Computed values

When Ba3La8EuF32 (P1) is calculated with PBE0, the computed VBM–CBM gap is 4.68 eV.
We ran r²SCAN on C15 HfCr2 (spin-unpolarized) and found that its V/N is 14.6 Å^3/atom.
We ran r²SCAN+rVV10 on HgCd2Te3 (I-4m2) and found that its ΔE_f is -0.40 eV atom⁻¹.
When Co2PdTe6 (P-31m) is calculated with r²SCAN+rVV10, the mass density is 7.91 g/cm³, the energy above the convex hull of competing phases is 7 meV/atom, the cohesive energy of the solid is 3.51 eV atom⁻¹ and the total density of states (TDOS) at E_F is 0.45 per eV per atom.
We ran RPBE on a (114)-oriented Pd4ZnSi surface (Pnma) and found that its E_surf is 1.03 J/m^2.
When Gd8Nb7O28(PO4) (C2) is calculated with r²SCAN (remark: the magnetic order is undecided), the largest atomic magnetic moment is 6.88 μB, the saturation magnetization is 0.00 T and the energy change from FM to the most stable non-FM ordering is -1 meV per magnetic atom.
When a (11-20)-oriented InGaSe3 surface (P61) is calculated with band alignment (HSE06, as a correction to r²SCAN+rVV10) (remark: about 0.3 eV more on a face of like energy), the HSE06 min(CBO, VBO) vs. CdTe is 0.05 eV and the HSE06 conduction band offset relative to CdTe for the most stable surface is 0.05 eV.
When Na2MgSiO4 (Pc) is calculated with HSE06, the computed VBM–CBM gap is 5.59 eV.
We ran r²SCAN on a (11-20)-oriented Ti2Ni3Zn surface (P63/mmc) and found that its work function is 4.19 eV.
We ran r²SCAN+rVV10 on a (100)-oriented In5Se8 surface (F-43m) and found that its ionisation energy is 5.89 eV.
When Mg8Mn3O11 (R-3m) is calculated with r²SCAN+U, the magnetization M is 0.00 μB per atom.
When NiNb4Se8 (P63/mmc) is calculated with r²SCAN, the ΔE_f is -0.95 eV atom⁻¹.
We ran r²SCAN on HfZr7 (P-6m2) and found that its magnetization M is 0.00 μB per atom.
We ran HSE06 on Ag4TeO5 (C2/c) and found that its computed VBM–CBM gap is 1.00 eV.
When a (11-26)-oriented CaCrTi(PO4)3 surface (R3c) is calculated with r²SCAN+U (remark: perhaps lowered by a distortion), the E_surf is 1.00 J/m^2.
When LuTa3O9 (P21/m) is calculated with r²SCAN, the magnetization M is 0.00 μB per atom.
We ran r²SCAN on Gd5Te7 (C2/m) (remark: the magnetic order is undecided) and found that its magnetization M is 0.00 μB per atom.
We ran r²SCAN on a (111)-oriented MgIrIn surface (Pmmm) and found that its E_surf is 1.22 J/m^2.
When a (201)-oriented Y2Cu2Cd surface (P4/mbm) is calculated with r²SCAN, the E_surf is 1.13 J/m^2.
We ran r²SCAN on a (11-26)-oriented Fe6Ga surface (R-3m) and found that its E_surf is 2.41 J/m^2.
When a (110)-oriented double perovskite Ba2MgMoO6 surface is calculated with r²SCAN+U, the E_surf is 1.10 J/m^2.
We ran r²SCAN on a (101)-oriented ordered Hg0.4Cd0.4Zn0.2Te surface (C2) and found that its E_surf is 0.23 J/m^2.
We ran HSE06 on SrLaInO4 (Pnma) and found that its computed VBM–CBM gap is 4.16 eV.
We ran r²SCAN+rVV10 on Cu2SnTe2Se (Imm2) and found that its ΔE_f is -0.20 eV atom⁻¹.
We ran RPBE on a (0001)-oriented Y2AgZn16 surface (R3m) (remark: on the YZn3 side of (0001), next to Y and Zn) and found that its E_ads(dissociated CH4, adjacent fragments, RPBE) is 0.64 eV.
We ran HSE06 on Rb2Pt(BrO3)6 (R-3) and found that its computed VBM–CBM gap is 4.21 eV.
We ran an optimally tuned hybrid (PBE-based) on TaRuSb (F-43m) and found that its tuned SR EXX fraction is 5.5 % and its spread of the WF selected for tuning is 2.90 Å².
When Ag8Cd4Sn3ReSe12S4 (Cm) is calculated with r²SCAN+rVV10, the K_0 is 54 GPa.
When the (10-10) surface of YCo3Ni2 (P6/mmm) is calculated with r²SCAN, the r²SCAN ΔE_ads(O) is -2.581 eV.
We ran r²SCAN on Cu3Ga (P63/mmc) and found that its V/N is 12.1 Å^3/atom.
We ran r²SCAN on CeRu2CP (Cmcm) and found that its V/N is 15.1 Å^3/atom.
When LaHBr (R-3m) is calculated with r²SCAN+D4, the ΔE_f is -1.49 eV atom⁻¹.